Computed values

Within PBEsol, tetragonal SnAl4SiSe2 (I-4) is found to have an energy of formation of -0.22 eV per atom.

rhombohedral AlInPSb (R3m) was studied in vdW-DF3-opt2 (remark: doubtful: it includes the strain energy of another functional's geometry), where its energy of formation equals -0.18 eV per atom.

Within HSE06, orthorhombic Mo4WNb (Cmm2) is found to have an energy of formation of -0.03 eV per atom.

Within rev-vdW-DF2, orthorhombic In2Mg (Cmmm) (remark: doubtful: it includes the strain energy of another functional's geometry) is found to have an energy of formation of -0.05 eV per atom.

trigonal Ca2BaSb2 (P-3m1) was studied in PBEsol, where its energy of formation equals -1.06 eV per atom.

Within SOGGA, Y2C (P63/mmc) is found to have an energy of formation of -0.26 eV per atom.

Within r2SCAN, rhombohedral Sn2Mg (R32) is found to have an energy of formation of 0.08 eV per atom.

monoclinic CdZn2Mg2S2Te3 (Cm) was studied in r2SCAN, where its energy of formation equals -0.88 eV per atom.

tetragonal MoW2Ta2 (I4mm) was studied in PET-OMAD-S (machine-learned potential), where its energy of formation equals -0.11 eV per atom.

rhombohedral SnPb3MgTe5 (R3m) was studied in mBEEF, where its energy of formation equals -0.46 eV per atom.

hexagonal Zr4N2AsSb (P-6m2) was studied in HSE06, where its energy of formation equals -1.36 eV per atom.

Within LDA, monoclinic SnK2SeTe (P21/m) is found to have an energy of formation of -0.83 eV per atom.

rhombohedral Sr2SbI (R-3m) was studied in SCAN+rVV10, where its energy of formation equals -1.59 eV per atom.

Within PBEsol, tetragonal Cd4BeS5 (I-4) is found to have an energy of formation of -0.72 eV per atom.

monoclinic GaAg3Ca2 (Cm) was studied in optB88-vdW (remark: doubtful: it includes the strain energy of another functional's geometry), where its energy of formation equals -0.38 eV per atom.

Within vdW-DF-cx, trigonal Pt9Ti2Hf (P-3m1) (remark: doubtful: it includes the strain energy of another functional's geometry) is found to have an energy of formation of -0.94 eV per atom.

Within r2SCAN, tetragonal InRh3 (I4/mmm) is found to have an energy of formation of -0.21 eV per atom.

tetragonal Ga2MgSiSb4 (I-42m) was studied in PBEsol, where its energy of formation equals -0.06 eV per atom.

Within rSCAN, monoclinic SbGa3NAs3 (Pm) (remark: doubtful: it includes the strain energy of another functional's geometry) is found to have an energy of formation of -0.09 eV per atom.

Within r2SCAN, rhombohedral BiYb2Te (R-3m) (remark: doubtful: it relaxed to a cell whose proportions differ from the given one's by over 8%) is found to have an energy of formation of -1.41 eV per atom.

Within PET-OMat-S (machine-learned potential), In4GaP4As (I-4m2) is found to have an energy of formation of -0.25 eV per atom.

RuRhP (F-43m) was studied in SevenNet-l3i5 (machine-learned potential), where its energy of formation equals -0.55 eV per atom.

Ba2SrCd2 (P-3m1) was studied in HSE06, where its energy of formation equals -0.20 eV per atom.

monoclinic InRb2CsBr2Cl2 (P2/m) was studied in vdW-DF-cx, where its energy of formation equals -1.72 eV per atom.